First-principles data

crystal & system & functional & remark & ΔE$_{ads}$ for the molecularly adsorbed state (negative = stable) [eV] \\
\hline
a-SiO$_{2}$ (4.1 OH/nm²) & MoO2Cl2 adsorbed on a full inhibitor layer of acetic acid (bound by AcOH + OH* → C2H3O2* + H2O; 3.4 per nm²), supercell area of 1.45 nm² & ωB97M-V//r2SCAN+rVV10 & not checked against measurements; one patch of a glass that a learned potential made; the slab has a lower form & -0.81 \\